DFT results

O vacancy in the near-interface region of SiO<sub>2</sub> on strained Si<sub>0.5</sub>Ge<sub>0.5</sub>(001) (matched to Si), 5.7 Å into the amorphous SiO2 from interface 1, total charge 0, reaction: Si-Si + H2 → Si-H + H-Si; r²SCAN+rVV10 + transition-state theory with a kT/h prefactor (remark: one path at one site in one model; the reactants have a lower arrangement; not checked against measurements); log10 of the zero-point-corrected forward rate per second (at 125 °C): -7.9; log10 of the zero-point-corrected forward rate per second (at 400 °C): 0.8
HfO2/SiO2 on Si(110), Si dangling bond (backed by three Si, a centre of the Pb family) near the interface, 0.8 Å into the Si from interface 4, the lower (110) face of Si against SiO2, total charge 0, reaction: Si• + H2 → Si-H + H; HSE06 + transition-state theory with a kT/h prefactor (remark: one path at one site in one model; the released atom ends up bonded, not free; this method missed its lab check); log10 of the zero-point-corrected forward rate per second (at 125 °C): 6.5; log10 of the zero-point-corrected forward rate per second (at 400 °C): 9.3; log10 of the zero-point-corrected reverse rate per second (at 125 °C): 6.8; log10 of the zero-point-corrected reverse rate per second (at 400 °C): 9.6